Simulation summary

Cu2SnO3 (space group Imm2, orthorhombic), (132)-oriented surface, terminated by SnO (out of SnO2), with CuO beneath; r2SCAN; vacuum work function: 4.83 eV
Zr3AuIn2 (space group P4/mmm), (001) surface, ending in In over Zr and Au; r2SCAN; vacuum work function: 3.77 eV
SrAl2Cl8 (space group P2/c); r2SCAN+rVV10; calculated direct gap E_g^dir: 5.97 eV
alpha-gallium nitride, P on the N site next to C on the Ga site (P_N–C_Ga); HSE06 (remark: C_Ga–P_N(+1) can rearrange into a lower defect; C_Ga–P_N can rearrange into a lower defect); pair binding energy for (C_Ga-P_N) (q = +1) formed from C_Ga (q = +1) + P_N (q = 0) (positive if bound): 1.63 eV
Cu2InAlSe3S (space group P1, triclinic), (100)-oriented surface, Cu-terminated, with Se beneath and, on the other side, Se-terminated, with In, Se and Al beneath; r2SCAN; mean specific surface energy: 0.44 J/m^2; mean surface stress (f_xx + f_yy)/2 (tension positive): 0.2 N/m
MnP2S6 (space group R3, rhombohedral); HSE06; calculated bandgap in the monolayer limit: 1.13 eV
ordered Mg0.125Zn0.875Se (space group F-43m, cubic), Ta on the Mg site (Ta_Mg); r2SCAN with HSE06 band edges (remark: further charges may be stable); zero-phonon line (ZPL) for electron capture at q = +2: 1.48 eV; reorganization energy for electron capture by the q = +2 defect: 0.25 eV; average vibrational quantum for electron capture by a centre of charge +2: 25 meV; lower bound to the Huang-Rhys S factor for electron capture at a centre in charge state +2: 10.0; classical electron capture barrier for charge state +2: 1.50 eV; luminescence band maximum for radiative capture of an electron by the defect with charge +2: 1.23 eV
K2Cu3(SeO3)4 (space group P-1, triclinic), (01-1)-oriented surface, O-terminated, with Se beneath, from the bulk band edges; r2SCAN; electron affinity (EA): 4.52 eV
YCo2In (space group Pmma), (100) surface, ending in half a plane of Co over YCoIn; r2SCAN; local magnetic moment of the topmost Co atoms: 2.04 μ_B
SrCu2S2 (space group Pnma, orthorhombic), (001)-oriented surface, SrS-terminated, with Cu beneath, from the bulk band edges; r2SCAN; ionisation energy: 3.06 eV
VMnAs (space group P4/nmm, tetragonal), (110)-oriented surface, terminated by half a layer of V, with MnAs beneath; r2SCAN; surface energy σ: 1.45 J/m^2
CaF2 (space group Fm-3m), Na on Ca's site next to interstitial F; r2SCAN; pair binding energy for (Na_Ca-F_i) (q = 0) formed from Na_Ca (q = 0) + F_i (q = 0) (positive if bound): 0.50 eV; pair binding energy for (Na_Ca-F_i) (q = -1) formed from Na_Ca (q = -1) + F_i (q = 0) (positive if bound): 0.22 eV; pair binding energy for (Na_Ca-F_i) (q = -2) formed from Na_Ca (q = -1) + F_i (q = -1) (positive if bound): -0.38 eV